* trigonal In3GaP3As in P3m1, neutral missing arsenic atom, 32-atom supercell: HSEsol (remark: doubtful) net spin magnetisation per cell 0.500 μ_B, max. atomic spin moment ms 0.063 μ_B
* Ge2VF8 in C2/m: HSE06+D3(BJ) (remark: doubtful) calculated largest Eg near the Fermi energy 2.704 eV
* hexagonal V2GaC in P6_3/mmc, niobium substituting for vanadium, substituted fraction x = 1/16: hybrid DFT (HSE06) electronic DOS in a window of about ±0.4 eV centered on the Fermi energy 0.402 states/eV per atom
* orthorhombic NaScP2S6 in Fdd2, hafnium substituting for scandium, substituted fraction x = 1/4: DFT (r2SCAN) lattice constant a 8.225 angstrom, lattice parameter b 11.26 angstrom, cell length c 21.86 angstrom, mean dopant-site bond length (CN = 6) 2.583 angstrom, relative change in volume per atom -0.311 %
* orthorhombic MnAu2Sn6 in Immm, (001)-oriented surface, 21.4 Å thick film: optB86b-vdW magnetic moment 0.26 Bohr magnetons per atom
* δ-AuSn, silver substituting for gold, x_Ag = 12.5%: hybrid DFT (HSE06) electronic DOS in a window of about ±0.4 eV centered on the Fermi energy 0.323 states/eV per atom
* monoclinic YHOSe in P2_1/m, (010)-oriented surface, 17.8 Å thick film: DFT (r2SCAN) surface energy σ 0.71 J/m²
* trigonal Nb2V2CN3 in P3m1, (11-20)-oriented surface, 4.3 Å thick film: r2SCAN+D3(BJ) calculated electronic band gap 0.00 eV